Calculated properties

formula  space group  case  functional  remark  result
SiO2  C2/m  As substituting for Si (site 1 of 3), 1 in 12  BEEF-vdW  -  net spin moment of the cell 1 μB; largest spin moment on one atom 0.222 μB
wurtzite InN  P63mc  Mn substituting for In, 6.25% Mn  r²SCAN+rVV10  -  net spin moment of the cell 3.926 μB; largest spin moment on one atom 3.371 μB
GaAl6P4As3  R3m  neutral As vacancy (site 1 of 3), 42-atom cell  r2SCAN  doubtful  net spin moment of the cell 1 μB
BeCd3O4  Pmn21  Cu substituting for Cd (site 2 of 2), 1 in 12  PBEsol+SOC  -  net spin moment of the cell 1.008 μB; largest spin moment on one atom 0.565 μB; largest orbital moment on one atom, in size 0.156 μB
FeHf₂In  #123  Co_Fe defect, x_Co = 25%  r2SCAN  doubtful  net spin moment of the cell 2.621 μB
cubic CdO2  Pa-3  neutral Cd vacancy, 24-atom cell  HSE06  doubtful  net spin moment of the cell 0.250 μB; largest spin moment on one atom 0.050 μB
H₆NO₄P  #122  Ge_P defect, substitution level 1/4  PBEsol+D3(BJ)  -  net spin moment of the cell 1 μB
PdSnF6  P-31c  Cr substituting for Pd, 1 in 6  optB88-vdW  doubtful: the cells may be in different spin or electronic states, so their differences needn't come from the stated change  net spin moment of the cell 3.02 μB
O₄SbSc  #15  neutral V_Sc defect, periodic cell with 24 atoms  r2SCAN  -  net spin moment of the cell 3 μB; largest spin moment on one atom 0.677 μB
F₆Li₂Pb  #146  neutral V_F defect (site 2 of 2), periodic cell with 36 atoms  PBEsol  -  net spin moment of the cell 1 μB; largest spin moment on one atom 0.172 μB
MnSe  #38  Sb_Se defect (5-fold site), substitution level 1/12  LDA  doubtful: the moment doesn't fit the electron count, so bands are partly filled on this k-mesh  net spin moment of the cell 0.791 μB; largest spin moment on one atom 4.404 μB
ordered Ga₀.₅Al₀.₅Te₀.₃₇₅Se₀.₆₂₅  #156  P_Te defect (site 1 of 3), substitution level 1/9  HISS  doubtful  net spin moment of the cell 1 μB
CdCeCsSe₃  #63  I_Se defect (4-fold site), substitution level 1/18  HSE06  -  net spin moment of the cell 7 μB; largest spin moment on one atom 0.995 μB
zinc-blende ZnSe  F-43m  Fe substituting for Zn, 1 in 27  r2SCAN  -  net spin moment of the cell 4 μB; largest spin moment on one atom 3.438 μB
kesterite-type Cu₂GeS₄Zn  -  Pt_Zn defect, substitution level 1/5  r2SCAN  -  net spin moment of the cell 2 μB; largest spin moment on one atom 0.622 μB
Al₇As₄P₃  #160  neutral V_As defect (site 4 of 4), periodic cell with 42 atoms  rev-vdW-DF2  doubtful  net spin moment of the cell 0.111 μB; largest spin moment on one atom 0.006 μB
BiNbO4  P-1  Si substituting for Bi (6-fold site), 1 in 4  PBEsol  -  net spin moment of the cell 1 μB; largest spin moment on one atom 0.147 μB
CsVF3  Pm-3m  neutral V vacancy, 40-atom cell  r2SCAN  -  net spin moment of the cell 1.009 μB; largest spin moment on one atom 2.469 μB
Ag₂CdSSe₃Sn  #8  Cr_Sn defect, substitution level 1/4  LDA  -  net spin moment of the cell 0.000 μB; largest spin moment on one atom 0.000 μB
NiAs-type MgTe  #194  Ge_Te defect, x_Ge = 6.25%  WC  -  net spin moment of the cell 1.958 μB; largest spin moment on one atom 0.238 μB
FeLa₂LiO₆  #148  Cu_Fe defect, substitution level 1/4  r2SCAN  not the ground state  net spin moment of the cell 9 μB; largest spin moment on one atom 2.458 μB
CrGaB<sub>2</sub>O<sub>6</sub>  R-3, #148  Zn incorporated on the B sublattice, 1 in 8  PBEsol+SOC  -  net spin moment of the cell 11 μB; largest spin moment on one atom 2.743 μB; largest orbital moment on one atom, in size 0.036 μB
demicheleite-(Cl) (BiClS)  -  Ge_Bi defect, substitution level 1/8  rev-vdW-DF2  -  net spin moment of the cell 0.999 μB; largest spin moment on one atom 0.239 μB
Sn3O4  P21/c  Ga substituting for Sn (3-fold site), 1 in 12  rev-vdW-DF2  -  net spin moment of the cell 0.999 μB
BaMgTe2O7  Ama2  As substituting for O (site 1 of 5), 1 in 28  r²SCAN+D3(BJ)  -  net spin moment of the cell 1 μB; largest spin moment on one atom 0.469 μB
Ag₂Rb₂Se₂Te₂Zr  #5  neutral Se_Ag defect (site 2 of 2), periodic cell with 36 atoms  r2SCAN  -  net spin moment of the cell 1 μB; largest spin moment on one atom 0.142 μB
F₃HLi₄  #221  neutral V_H defect, periodic cell with 32 atoms  r2SCAN  -  net spin moment of the cell 1 μB; largest spin moment on one atom 0.011 μB
ZnIn2VO6  P1  N substituting for O (site 3 of 6), 1 in 18  r²SCAN+D3(BJ)-ATM  -  net spin moment of the cell 2 μB; largest spin moment on one atom 0.802 μB
Ge₂N₄Sn  #122  In_Sn defect, substitution level 1/4  mBEEF  -  net spin moment of the cell 1 μB; largest spin moment on one atom 0.081 μB
Mg3MnN3  Cmcm  O substituting for N (6-fold site), 1 in 12  r²SCAN+rVV10  -  net spin moment of the cell 1 μB; largest spin moment on one atom 2.521 μB
ordered In₀.₂₅Ga₀.₂₅Al₀.₅N  #112  C_N defect, substitution level 1/16  PBEsol  doubtful  net spin moment of the cell 0.333 μB; largest spin moment on one atom 0.116 μB
CsCuZrSe3  Cmcm  Br substituting for Se (6-fold site), 1 in 18  LDA  doubtful  net spin moment of the cell 0.000 μB; largest spin moment on one atom 0.000 μB